crystal, space group, case, functional, remark, DOS within ~0.4 eV of EF [states/eV per atom]
B1 InAs, -, "P at the As position, substitution level 1/16", r2SCAN+D3(BJ)+SOC, -, 0.509
Bi2In2Cu, "C2/c, No. 15", "neutral In self-interstitial, 30-atom host supercell", DFT-PBEsol, -, 0.392
Au3In, Pm-3m, "neutral N interstitial, 32-atom cell", HSEsol, -, 0.285
Al5CoSc, "P4/mmm, No. 123", "Fe at the Co position, substitution level 1/4", hybrid DFT (HSE06), -, 0.270
Bi3Ga3Sc10, "P-62m, No. 189", "neutral Sc-on-Bi antisite, 32-atom host supercell", SOGGA, -, 0.969
Ni3PtSi4, "P21/m, No. 11", "Sn at the Si position (next to 6 Ni and 2 Si), substitution level 1/16", r2SCAN+SOC, -, 0.284
Hf3S4Te2, "P3m1, No. 156", "neutral Hf-site vacancy (site 1 of 3), 36-atom host supercell", DFT (r2SCAN), "doubtful: the cell, or its vacuum, may be too small for this result", 0.154
Cr3WNb4N4, "Amm2, No. 38", "neutral Nb-site vacancy (site 2 of 3), 24-atom host supercell", DFT (LDA), -, 0.451
Ta2C, Pnma, -, vdW-DF3-opt1, -, 0.266
WIrO5, "Pm, No. 6", "P at the O position (next to 1 Ir and 1 W), substitution level 1/20", EV93, -, 0.297
Pt3SnSe8, "P-3m1, No. 164", -, GFN1-xTB (tight binding), -, 0.434
Al3Ir, "P63/mmc, No. 194", -, MS-B86bl, -, 0.226
ScPdNiSi3, C2/m, "In substituting for Pd, 1 in 8", DFT (r2SCAN), -, 0.348
TiTa5W6, C2/m, "neutral O interstitial, 24-atom cell", DFT-PBEsol, -, 0.653
Ca3Hg2As2P2, Cm, -, r2SCAN+SOC, -, 0.077
BaGaSnSb3, P21/m, "neutral Sb vacancy (next to 2 Ba, 3 Ga and 1 Sn), 24-atom cell", r2SCAN+SOC, -, 0.337